## MgZnTeS in R3m
an optimally tuned hybrid (PBE-based) results
tuned fraction of short-range exact exchange: 35.7 %
second central moment of the Wannier function used in the tuning procedure: 3.25 Å²

## AgCuZnGeTe4 in I-4
an optimally tuned hybrid (PBE-based) results
tuned fraction of short-range exact exchange: 30.1 %
second central moment of the Wannier function used in the tuning procedure: 3.20 Å²

## Cu2ZnSiSeS3 in Cm
an optimally tuned hybrid (PBE-based) results
tuned fraction of short-range exact exchange: 26.3 %
second central moment of the Wannier function used in the tuning procedure: 0.72 Å²

## ZnGaPS in R3m
an optimally tuned hybrid (PBE-based) results
tuned fraction of short-range exact exchange: 24.5 %
second central moment of the Wannier function used in the tuning procedure: 3.11 Å²

## Cu3TaTe4 in P-43m
an optimally tuned hybrid (PBE-based) results
tuned fraction of short-range exact exchange: 24.9 %
second central moment of the Wannier function used in the tuning procedure: 3.47 Å²

## Ag2HgSiSe4 in I-42m
an optimally tuned hybrid (PBE-based) results
tuned fraction of short-range exact exchange: 30.7 %
second central moment of the Wannier function used in the tuning procedure: 2.36 Å²

## ZrOSe in P213
an optimally tuned hybrid (PBE-based) results
tuned fraction of short-range exact exchange: 29.0 %
second central moment of the Wannier function used in the tuning procedure: 2.33 Å²

## Lu2O2S in P-3m1
an optimally tuned hybrid (PBE-based) results
tuned fraction of short-range exact exchange: 33.8 %
second central moment of the Wannier function used in the tuning procedure: 2.11 Å²

## Be2GeSiP4 in I-4
an optimally tuned hybrid (PBE-based) results
tuned fraction of short-range exact exchange: 23.1 %
second central moment of the Wannier function used in the tuning procedure: 2.82 Å²

## Ba2ZrS4 in I4/mmm
an optimally tuned hybrid (PBE-based) results
tuned fraction of short-range exact exchange: 29.4 %
second central moment of the Wannier function used in the tuning procedure: 2.69 Å²